Simulation summary

formula; space group; system; theory; remark; result
monoclinic HfO2 of space group P21/c doped with Y (12.5% of cation sites) and Ti (6.25% of cation sites), compensated by vacancies on 3.12% of O sites; -; stress-free, Hf26Y4Ti2O62 SQS supercell, one configuration; r2SCAN+rVV10; not checked against measurements; "B_H 165 GPa; shear modulus (Voigt–Reuss–Hill average) 90 GPa"
Si(111), with one H on each top Si atom; -; etch step (*Si)3Si• + CH3Cl(g) → (*Si)3SiCl + CH3(g) (the dangling bond taking Cl from CH3Cl), 1.15 nm² cell; r2SCAN+rVV10; "this method missed its lab check on barriers; semilocal DFT tends to lower or remove radicals' barriers"; "intrinsic activation barrier (referenced to the adsorbed reactants) 0.25 eV; transition-state energy minus the sum of the isolated reactant energies 0.04 eV; reverse barrier from the adsorbed products 0.73 eV; overall E_a (max. rise from any state to a later one, incl. desorption) 0.25 eV"
titanium mononitride; Fm-3m; chlorine interstitial, most stable configuration, Cl on the site of a displaced N atom, 6 Ti and 6 N neighboring Cl, host N left off lattice positions; DFT (r2SCAN); -; "shortest chlorine-titanium distance 2.32 Å; shortest chlorine-nitrogen distance 2.35 Å; distance from Cl to the nearest ideal N lattice site (vacant) 0.10 Å"
gas-phase dissociative electron attachment e⁻ + SiF3(dmp) → SiF3 + dmp⁻; -; dmp: 3-dimethylaminopropyl; r2SCAN-D4//ωB97X-D3(BJ); not checked against measurements; minimum energy thermochemically required for the reaction at 0 K 4.20 eV
InGaZnO4 in the amorphous phase; -; "Ga atom (bonded to 4 O; 3.28 Å from the defect) at interstitial H (charge -1; as H on metal; nearest metals Zn at 1.6 Å, Zn at 1.7 Å, In at 3.2 Å, In at 3.2 Å and Ga at 3.3 Å)"; DFT (r2SCAN); "such values missed their lab check; a learned potential made the glass; usually not the lowest form at this charge"; "⁷¹Ga C_Q -11.2 MHz; EFG asymmetry parameter η 0.59"
a-SiO2 with 4.1 OH groups per nm² after chemisorption of Ru(PhEt)(Et-chd) at a surface O-H site to form O-Ru(PhEt)(Et-chd·H)*; -; reaction Ru(PhEt)(Et-chd·H)* + H2 → RuH(PhEt)* + Et-chd·H2, surface cell area 1.45 nm²; optB88-vdW//r2SCAN+rVV10; "not checked against measurements; a higher saddle may lie on the way; a lower path may exist; one patch of a glass that a learned potential made; the precursor's own reaction is doubtful; the slab has a lower form"; "ΔE‡ (from the adsorbed state) 0.84 eV; transition-state level, with the zero of energy at the separated reactants 0.73 eV"
Si(GeH3)(OH)2-GeH3 cluster model of SiGe at the second transition state of silicon–germanium bond scission by NH2O⁻ in aqueous medium; -; "3 further explicit waters, etchant at 1 mol/L, associative path; at this point: Si-Ge breaks"; B3LYP-D4/C-PCM; -; "length of the Si–Ge bond to the leaving group 3.046 Å; modulus of the imaginary frequency ω_i 83 cm^-1"
layered hexagonal (held flat) GaN with Lu on 33.3% of the cation sites; -; stress-free, one quasi-random Ga32Lu16N48 cell; HSE06 on r2SCAN+rVV10 geometries; not checked against measurements; "valence-band-edge shift from the wurtzite phase, referenced to the anions 0.88 eV; conduction band edge position relative to the wurtzite conduction band edge, aligned at the anions -0.06 eV"
amorphous In-Zn oxide (In:Zn = 1:2); -; Zn atom (bonded to 4 O at 1.90 to 1.98 Å), defect-free, quenched sample 2; HSE06 on r2SCAN geometries; "such values missed their lab check; a learned potential made the glass"; ⁶⁷Zn quadrupolar coupling constant C_Q 18.2 MHz
the gas-phase reaction CuCp(CO) → CuCp + CO; -; -; CCSD(T)//PBE0-D3(BJ); -; bond-breaking enthalpy at 298 K 204.0 kJ mol⁻¹
V_O with added H near the a-HfO2/a-In2O3 interface; -; a-In2O3 side of interface 1, d = 6.5 Å; TASK; "one site in one model; shallow levels aren't counted; the passivant doesn't stay bonded at the defect; a nearby site is lower; a lower state of another sort isn't counted; its depth differs with its charge"; "stable charge state q at E_F = E_V (amorphous In2O3) 3 e; q at E_F = E_CBM of amorphous In2O3 1 e"
pristine Ru(0001); -; "reaction MoO2Cl2 → MoO2Cl* + Cl* at a full inhibitor layer of (dimethylamino)trimethylsilane (bound by SiMe3(NMe2) → SiC5H14N* + ½ H2; 1.9 per nm²), lateral cell area 1.57 nm², under 10 Pa of gas"; transition-state theory on optB88-vdW//r2SCAN+rVV10; "not checked against measurements; a lower path may exist; from a constrained structure, not a true saddle; the inhibitors move aside, over an unknown barrier; the rate leaves out the wait in a deeper state, so may be far too fast; the top may be a constrained point on the way into the layer; with estimated vibrations"; "log10 of the site-normalized net reaction rate in s⁻¹ at 250 °C, with competing channels neglected 4.1; log10 of the site-normalized net reaction rate in s⁻¹ at 400 °C, with competing channels neglected 3.5; log10 of the site-normalized net reaction rate in s⁻¹ at 550 °C, with competing channels neglected 2.1"
F-covered amorphous Al2O3 (7.2 F atoms/nm²); -; reaction Al* + 3 F* + pyridine(g) → Al vacancy + AlF3(py)(g) (py = pyridine) at a top Al atom (originally bonded to 2 O and 2 F), 1.11 nm² supercell; ωB97M-V//r2SCAN+rVV10; "not checked against measurements; one patch of a glass that a learned potential made; the surface is metastable, as it has a lower form"; overall reaction energy, normalised to the number of atoms removed 1.23 eV
amorphous multicomponent oxide with In, Ga and Zn cations in a mole ratio of 2:1:1; -; "O atom (bonded to 2 In and 2 Zn; 3.80 Å from the defect) at an O vacancy holding two H (charge +2; as one H on metal and a hydroxyl; the missing O was bonded to 2 In and 2 Zn; nearest metals Zn at 1.9 Å, In at 2.2 Å, In at 2.2 Å, Zn at 2.6 Å and Zn at 3.5 Å)"; HSE06 on r2SCAN geometries; "such values missed their lab check; a learned potential made the glass"; nuclear quadrupole coupling constant C_Q of ¹⁷O 3.01 MHz
a 2-atom Ir cluster on 4H-SiC(0001), with one H on each top Si atom; -; lowest form found, including any reaction with the surface; r2SCAN+rVV10; "this method missed its lab check; it reacts with the surface, and a lower structure may well be missing"; "average adatom–adatom binding energy per atom of the cluster, isolated-adatom reference (positive = attractive) 0.55 eV; excess energy per atom relative to the bulk metal 2.29 eV; mean adsorption energy per atom relative to free atoms (positive = exothermic) 5.29 eV"
AlI3 adsorbed on Al/Rh-terminated RhAl(110) precovered with 2.8 Me-amd per nm²; -; 1.77 nm² cell, Me-amd: N,N'-dimethylacetamidinate; optB88-vdW//rev-vdW-DF2; "the same calculation in rev-vdW-DF2 missed its lab check on clean surfaces; it may split as it lands; an adsorbed state may be short-lived; the clean surface's cell may differ in width"; change in adsorption energy relative to the clean surface (positive = weaker binding) 0.38 eV
bare, unpassivated NiSi(010) (space group No. 62, Pnma setting, b shortest); -; "C atom (in CH3Zn; bonded to 3 H and Zn, and to Ni of the surface) of reacted ZnMe2 (split into CH3Zn (on Ni and Si) and CH3 (on Si)), coverage = 0.89/nm2"; PBEsol ΔSCF on r2SCAN+rVV10 geometries; "not checked against measurements; the thin slab distorts; the surface is metastable, as it has a lower form; other products may be lower"; core-level C 1s binding-energy shift (relative to C bonded to 3 H and Zn in gaseous ZnMe2, after adding the adsorbate-free surface's work function) -1.54 eV
monoclinic hafnia; P21/c; nitrogen-hydrogen pair (N(O)–H(i)), O site type: 3 × Hf at mean 2.08 Å, spin polarization 1 μB at q = +3 and 0 μB at q = +2, metastable minimum used for q = +2; DD-r2SCAN; "one charge is never the lowest (negative U); it has rearranged away from the named sites; the pair isn't bound at some charges"; "triple donor level (3+/2+) above E_v 2.45 eV; triple donor level (3+/2+) below E_c 4.13 eV"
pair of neutral In and Pt atoms in vacuum; -; lowest-energy state found, classical scattering from the repulsive branch, as a function of c.m. collision energy; scalar-relativistic PBE0; not checked against measurements; "diffusion cross section at 100 eV 5.63 Å²; diffusion cross section at 300 eV 3.71 Å²; diffusion cross section at 1000 eV 2.14 Å²; diffusion cross section at 3000 eV 1.21 Å²"
cubic diamond (carbon); -; substitutional beryllium impurity, charge -2, defect conc. 1E20 cm-3, w/o free-carrier scattering; r2SCAN + T-matrix and Boltzmann transport; this method missed its lab check on dopants that give free carriers; "mean phonon-defect scattering rate at 4 THz (mass perturbation only) 0.0026 ns⁻¹; mean phonon-defect scattering rate at 6 THz (mass perturbation only) 0.014 ns⁻¹; mean phonon-defect scattering rate at 8 THz (mass perturbation only) 0.044 ns⁻¹; mean phonon-defect scattering rate at 12 THz (mass perturbation only) 0.25 ns⁻¹; mean phonon-defect scattering rate at 16 THz (mass perturbation only) 1.2 ns⁻¹; mean phonon-defect scattering rate at 24 THz (mass perturbation only) 5.5 ns⁻¹"
reaction WOCl4* + Si* → WOCl3* + SiCl* on Si-terminated tetragonal WSi2(112); -; -; harmonic transition-state theory on rev-vdW-DF2; "this method missed its lab check on barriers; the surface itself rearranges; the saddle has no imaginary mode on a rigid slab; the barrier may be far too high, as the path may not begin at the reactant's lowest pose"; 300 °C reverse rate constant per site at unit coverages, log10(k/s⁻¹) 3.3
antipolar o-ZrO2 (010) film (Pbca, freestanding, 5 cation layers thick); -; clean slab, indexed to a 10.1 × 5.3 × 5.1 Å bulk cell; LDA on r2SCAN+rVV10 geometries; not checked against measurements; "surface energy σ (mean of both faces) 1.80 J/m^2; relative energy with the bulk monoclinic (P21/c) phase set to zero 602.7 meV per cation; energy of the parent bulk crystal relative to the bulk monoclinic (P21/c) phase 26.4 meV per cation; vacuum-level difference ΔE_vac between the two sides (absolute value) 0.00 eV"
reaction 3/2 Mo(s) + O3(g) → 3/2 MoO2(s); -; -; r2SCAN+rVV10//rev-vdW-DF2; not checked against measurements; "reaction energy (electronic) -11.53 eV; reaction free energy at 200 °C with each gas at 1 bar -10.45 eV; reaction free energy at 300 °C with each gas at 1 bar -10.24 eV; reaction free energy at 400 °C with each gas at 1 bar -10.03 eV"
amorphous Al2O3 on amorphous InGaZn4O7; -; "O atom (bonded to 2 Zn at 1.94 to 2.00 Å and 2 In at 2.21 to 2.25 Å; 1.4 Å into the amorphous InGaZn4O7 from the interface) in a stack"; r2SCAN ΔSCF on HSE06 geometries; "atoms' shifts narrowly missed their lab check; one small model of the interface"; O 1s binding energy shift relative to the average inside the amorphous InGaZn4O7 0.27 eV